DFT results

Task: estimate the DFT (r2SCAN) result for MgZnO2 (Pmc21) with Ga on 6.25% of the Zn sites (1.3×10²¹ cm⁻³) (ordered alloy, periodic array of neutral dopants, at the undoped r2SCAN lattice, no spin-orbit coupling) (remark: not checked against measurements).
Answer: EF − E_CBM 1.096 eV

Q: What does LAK on r2SCAN geometries give for R3m InGaZnO4 with 2.78% of the O atoms replaced by I (1.4×10²¹ cm⁻³) (crystal with Ga and Zn in separate layers, periodic array of neutral dopants, site beside 1 Ga and 3 Zn, at the undoped r2SCAN lattice, no spin-orbit coupling) (remark: not checked against measurements)?
A: The εF − εc for the undoped host with a jellium background at matched electron concentration is 1.312 eV.